[PBEsol on HSE06 geometries] low quartz (silicon(IV) oxide), C-S pair (C_Si–S_O), charge +1, spin 1/2, about C1 symmetry, nucleus: O with 2 Si at 1.61 Å, 2.88 Å from the atom with the most spin: isotropic ¹⁷O HFCC = -7.07 MHz, A_dip(¹⁷O) (A∥ = A_iso + 2A_dip) = -7.52 MHz, CQ(¹⁷O) = -4.42 MHz, integrated spin magnetization in the atom's Voronoi volume = 0.046 electrons
[LAK on r²SCAN geometries] non-crystalline In–Ga–Zn oxide with [In]:[Ga]:[Zn] = 2:1:1, In atom (neighbours O at 2.10, 2.14, 2.15, 2.16 and 2.17 Å; nearest metal Zn at 3.14 Å; 3.8 Å from the defect) at interstitial H (charge +1; as a hydroxyl; nearest metals Zn at 2.5 Å, In at 2.6 Å, Zn at 2.7 Å, Ga at 2.9 Å and Zn at 2.9 Å) (remark: such values missed their lab check, which had only other elements; a learned potential made the glass; includes a lasting rearrangement of the glass): indium-115 quadrupolar coupling C_Q = 166 MHz, ηQ = 0.61
[BEEF-vdW on rescaled rev-vdW-DF2 geometries] one Rh atom filling a single Nb vacancy 0.7 Å beneath the Si-terminated (10-12) facet of NbSi2 (remark: the same calculation in rev-vdW-DF2 missed its lab check on pure metals): substitutional formation energy E_form (Rh supplied by solid rhodium, Nb removed to solid niobium) = -0.36 eV, E_seg (vs. equivalent site 4.1 Å deep, negative when this site is preferred) = -1.22 eV
[DFT-r2SCAN] aluminium nitride (AlN), Ge-Mg pair (Ge_Al–Mg_Al), charge 0, atom: Mg with 4 N at 2.01 to 2.05 Å, part of the defect: ground-state Bader charge of Mg = 1.62 e
[DFT-r2SCAN] W segregant at the Al-terminated Ir(111)/α-Al2O3(0001) coincidence interface, solute at its lowest-energy site, one per 0.77 nm², with Al2O3 strained -1.1% and -1.1% to fit a 3:1 surface-cell match at 30° rotation (remark: an idealized interface, with no sites tried inside the Al2O3): distance from the W solute to the nearest Ir atom = 2.65 Å, net atomic charge of the W solute (Bader) = 1.42 e, Voronoi volume VV of solute W = 13.8 Å³
[rev-vdW-DF2] conversion of adsorbed CHCHCHCHCHCH and adsorbed oxygen into adsorbed CHCHCHCCHCH and adsorbed OH on Rh(100) (remark: not checked against measurements): ΔE of reaction with adsorbates at infinite separation = -0.06 eV
[r²SCAN+rVV10//rev-vdW-DF2] Au(PCl3)Cl crystal, molecular solid crystallizing in P21/c, primitive cell containing 4 formula units (remark: the same calculation in rev-vdW-DF2 missed its lab check on differences between like compounds; melting and decomposition are ignored): decimal logarithm of the saturated vapour pressure in Pa at 25 °C = -3.4, decimal logarithm of the saturated vapour pressure in Pa at 75 °C = -0.8, decimal logarithm of the saturated vapour pressure in Pa at 125 °C = 1.1, decimal logarithm of the saturated vapour pressure in Pa at 175 °C = 2.6, sublimation temperature T_sub at a vapour pressure of 1 mmHg = 431 K
[RPBE] single In atom adsorbed on TiN(111) with a complete O overlayer at the bulk-continuation N sites (remark: the same calculation in r2SCAN+rVV10 missed its lab check on barriers; an idealized termination): minimum activation energy for surface diffusion by hopping = 0.024 eV
[r²SCAN ΔSCF on r²SCAN+rVV10 geometries] bare In0.5Ga0.5As (110) substrate, surface As atom (bonded to 2 Ga and In, and to Hf of the adsorbate; 0.5 Å below the adsorbate-free surface's top heavy atom) beside intact adsorbed HfCl4, at a coverage of 0.69/nm² (remark: its lab check passed, but had no case like this; the alloy is an ordered stand-in; its calibration, in a metal, may not carry over): As 3d5/2 BE (vs. E_vac of the adsorbate-free surface, one-point calibration to experiment) = 45.71 eV
[r²SCAN+rVV10] amorphous-phase Nb2O5, reaction Nb-O + HF → Nb-F + H-O of one molecule with one Nb-O bond, TS, one representative scissile bond (originally 1.9 Å), attacked Nb centre bound to 6 O, leaving-group O bound to 3 Nb at 106° and 131° to the scissile bond (remark: a learned potential made the glass; the attacked bond doesn't fully break): imaginary vibrational frequency with the remaining glass atoms frozen = 282 1/cm, distance between the attacked Nb and the leaving O = 2.08 Å, Nb···F separation of the attacked centre and the guest molecule's F = 2.29 Å, interatomic distance between the reacting molecule's F and the migrating H = 1.18 Å, r(leaving O···transferred H) = 1.18 Å
[rev-vdW-DF2//r²SCAN+rVV10] Ge(100)-(2×1), with one F on each dimer atom, etch step (*Ge)2(*GeF)GeF + H2O(g) → (*Ge)2(*GeF)Ge(OH) + HF(g) (H2O replacing F), 1.28 nm² cell (remark: r2SCAN+rVV10 missed its lab check on barriers): activation energy from the adsorbed state = 0.53 eV, E(TS) − E(separated reactants) = -0.10 eV, activation energy of the reverse reaction starting from the adsorbed products = 0.33 eV, overall activation barrier including desorption (largest uphill energy difference from any state to a later one) = 0.77 eV
[DFT-HSE06] zinc-blende carborundum, Be atom occupying a Si lattice site, 3C polytype, charge 0, spin 1, about C2v symmetry, nucleus: Si with 4 C at 1.87 to 1.90 Å, 1.87 Å from the atom with the most spin, mean of 2 alike: integrated spin magnetization in the atom's Voronoi volume = 0.006 electrons, local s-channel spin population (PAW-sphere projection) = -0.002 electrons, l = 1 component of the spin population in the atom's PAW sphere = -0.003 electrons, integrated d spin density inside the atomic PAW sphere = 0.009 electrons
[r²SCAN with HSE06 band edges] tetragonal rutile tin(IV) oxide, N atom occupying an O lattice site, at the chemical-potential limit giving the lowest formation energy, Δμ(N) = -1.03 eV, Δμ(O) = -2.81 eV (elemental references) (remark: an unsure finite-size correction; not checked against measurements): formation energy (charge +5, Fermi level at VBM) = -0.84 eV, formation energy (charge +4, Fermi level at VBM) = 0.48 eV
[r²SCAN+rVV10] (001)-oriented anatase-phase TiO2 with HCl adsorbed on its previously bare surface at an areal density of 1.6 nm⁻², in-plane supercell area: 1.28 nm2 (remark: a rebuilt layer, which a real surface needn't reach; the starting surface has a lower form): E_VBM − E_vac for the upper half of the slab = -7.99 eV, conduction band edge of the slab's upper half on the absolute (vacuum) scale = -5.41 eV
[DFT-r2SCAN] InGaZnO4 (R3m) with Sb on 25% of the Ga sites (3.1×10²¹ cm⁻³), crystal with Ga and Zn in separate layers, periodic array of neutral dopants, at the undoped r2SCAN lattice, site symmetry m (remark: not checked against measurements): eigenstrain along the c axis = 0.281 %, stress-free strain perpendicular to c = 1.051 %, linear lattice strain per unit dopant concentration = 2.59 Å³, computed ΔEg from dopant-induced strain only = -0.079 eV
[DFT-r2SCAN] non-crystalline In–Ga–Zn oxide with [In]:[Ga]:[Zn] = 10:1:1, O atom (bonded to 4 In; 3.84 Å from the defect) at an O vacancy (charge +2; the missing O was bonded to 4 In; nearest metals In at 2.0 Å, In at 2.2 Å, In at 2.3 Å, In at 2.3 Å and Ga at 3.4 Å) (remark: not checked against measurements; a learned potential made the glass; without the cell's charged background, about 0.2 eV higher per unit of positive charge; with the core hole its sign may differ): ΔEB(O 1s, initial state) with respect to the pristine-film O average = 0.41 eV, O 1s binding energy shift in the initial-state approximation, relative to the same atom without the defect = -0.03 eV
[r²SCAN+rVV10] clean (100) surface of MgO, reaction AlMe3 → AlMe2* + Me* (dissociative adsorption), 1.41 nm² simulation cell (remark: this method missed its lab check on barriers): activation energy from the adsorbed state = 2.16 eV, apparent activation energy (TS relative to the separated reactants) = 0.12 eV, reverse barrier = 0.05 eV
[r²SCAN with HSE06 band edges] wurtzite BeO (space group P63mc), Bi on Be's site: 0–0 transition energy for hole capture starting from charge state 0 = 6.40 eV, Franck–Condon relaxation energy on hole trapping by the 0 charge state = 1.33 eV, average phonon energy for hole capture in charge state 0 = 90 meV, S (Huang–Rhys, lower bound) for h⁺ capture at q = 0 = 14.9, classical barrier ΔEb for non-radiative hole capture in the 0 charge state = 4.80 eV, 300 K emission peak width (FWHM) for capture of a VBM hole by the 0 charge state = 0.84 eV
[ωB97M-V//r²SCAN+rVV10] α-AlF3(01-12) at the hexacoordinated surface site, reaction Al* + 3 F* + 2 NH3(g) → Al vacancy + AlF(NH2)2(g) + 2 HF(g) at a top Al atom (originally bonded to 6 F), in-plane supercell area: 1.92 nm2 (remark: r2SCAN+rVV10 missed its lab check on which materials etch): total reaction energy per atom removed = 7.33 eV
[PBE0-D3(BJ)//ωB97X-D3(BJ)] gas-phase dissociative electron attachment e⁻ + Hf(OMe)4(OMe2) → Hf(OMe)4⁻ + Me2O (remark: not checked against measurements): thermodynamic threshold (T = 0 K) = 1.10 eV
[ωB97M-V/SMD//B3LYP-D4] Cd-Se hydrolysis step in acidic wet etching of CdSe (modeled by the Cd(OH)(H2O)2-SeH cluster) with aqueous H3O⁺, hydrolytic pathway, 1 M etchant, 3 added explicit waters (remark: this method missed its lab check; includes the metal's uptake of water; the metal may hold too few waters): electronic complexation energy (reactant complex minus separated reactants) = -129.0 kJ/mol, product complex (PC) electronic energy relative to infinitely separated reactants = -84.9 kJ/mol
[DD-PBE0 on HSE06 geometries] wurtzite ZnO (space group P63mc), Ag on Zn's site next to Li on Zn's site, charge 0, spin 1, about Cs symmetry, nucleus: O with 3 Zn at 1.95 to 1.99 Å and 1 Ag at 2.12 Å, 2.12 Å from the atom with the most spin, mean of 2 alike: isotropic ¹⁷O HFCC = -10.6 MHz, A_dip(¹⁷O) (A∥ = A_iso + 2A_dip) = -11.4 MHz, CQ(¹⁷O) = -2.13 MHz, integrated spin magnetization in the atom's Voronoi volume = 0.170 electrons
[RPBE] Al monomer on Ni(100): energy change when the adatom swaps with a surface atom = -0.238 eV
[r²SCAN+rVV10] Ta_4/CoSi2(111) (bare, Si-Co-Si-terminated), minimum-energy surface-parallel geometry: minimum Ta–Ta distance within the cluster = 2.66 Å, shortest adsorbate–Co(surface) distance = 2.24 Å, qB(cluster) = 2.89 e, Hirshfeld net spin population N↑ − N↓ of the cluster = 0.5 Bohr magnetons, E_adh, frozen free-cluster reference (positive = bound) = 21.26 eV
[DFT-r2SCAN] amorphous In-Ga-Zn oxide (In:Ga:Zn = 2:1:2), O atom (bonded to 2 In and 1 Ga; 3.55 Å from the defect) at interstitial H (charge +1; as a hydroxyl; nearest metals Ga at 2.5 Å, Ga at 2.5 Å, Zn at 2.6 Å, In at 2.7 Å and In at 2.7 Å) (remark: not checked against measurements; a learned potential made the glass; includes a lasting rearrangement of the glass; without the cell's charged background, about 0.2 eV higher per unit of positive charge; with the core hole its sign may differ): ΔEB(O 1s, initial state) with respect to the pristine-film O average = -0.28 eV, O 1s binding energy shift in the initial-state approximation, relative to the same atom without the defect = 0.12 eV
[HSE06 on r²SCAN geometries] amorphous In-Ga-O with In:Ga = 1:5, O atom (bonded to 2 In and 1 Ga; 3.49 Å from the defect) at interstitial H (charge -1; as a hydroxyl; nearest metals Ga at 2.4 Å, In at 2.6 Å, Ga at 2.7 Å, Ga at 2.9 Å and Ga at 2.9 Å) (remark: such values missed their lab check; a learned potential made the glass; metals trap two of the electrons, and in HSE06 such forms are almost never as stable as charge +1): C_Q(¹⁷O) = 3.74 MHz
[r²SCAN on HSE06 geometries] monoclinic hafnium(IV) oxide (space group P21/c, #14), Nb-Sc pair (Nb_Hf–Sc_Hf), charge +1, spin 1/2, about C1 symmetry, nucleus: Sc with 7 O at 2.12 to 2.28 Å, part of the defect, 2.19 Å from the atom with the most spin (remark: transition-metal guests' couplings missed their lab check): a_iso(⁴⁵Sc) = -13.5 MHz, axial ⁴⁵Sc HFC parameter b (A∥ = A_iso + 2b) = 0.28 MHz
[r²SCAN+rVV10] bare Ru(0001) surface, band of the symmetric N-C stretch of CH3 bonded to N (one mode per cell) at the reacting site before the step SiMe3* → SiMe2* + Me* (earlier: SiMe3(NMe2) dissociates at its bond to NMe2), slab model with a cell area of 1.0 nm² (remark: such values missed their lab check in r2SCAN+rVV10): harmonic frequency ω = 926 1/cm, ω_harm (D in place of H) = 808 1/cm
[LAK on r²SCAN geometries] amorphous In-Zn-O with In:Zn = 1:1, O atom (bonded to 3 In and 1 Zn; 3.79 Å from the defect) at interstitial H (charge +1; as a hydroxyl; nearest metals In at 2.6 Å, In at 2.7 Å, In at 2.8 Å, Zn at 3.0 Å and In at 3.1 Å) (remark: such values missed their lab check; a learned potential made the glass): C_Q(¹⁷O) = -2.03 MHz
[RPBE] gallium at the coincidence-lattice interface between the (001) faces of Mo and TiN, one solute atom per 0.79 nm², with TiN strained -0.7% and -0.7% to fit a 8:9 surface-cell match at 45° rotation (remark: the same calculation in r2SCAN missed its lab check; an idealized interface, with no sites tried inside the TiN): Rice-Wang change in work of separation per solute atom, solute on the TiN fracture surface (negative if embrittling) = 2.26 eV
[DD-RSH-CAM] gallium monophosphide (GaP), K atom occupying a Ga lattice site: 300 K emission peak width (FWHM) for capture of a VBM hole by the -2 charge state = 0.34 eV
[ωB97X-D3(BJ)] the gas-phase oxidative addition Rh(C2H4)2(acac) + SiH2Cl2 → RhH(SiHCl2)(C2H4)2(acac), acac: acetylacetonate (remark: a species has a lower, rearranged form): r_Si–H (broken bond, product geometry) = 2.47 Å, Si-H Mayer BO (cleaved bond, product) = 0.06, Rh-Si distance in the product (new bond) = 2.27 Å, Rh-Si Mayer BO (bond formed, product) = 0.97, Rh-H distance in the product (new bond) = 1.53 Å, Rh-H Mayer BO (bond formed, product) = 0.81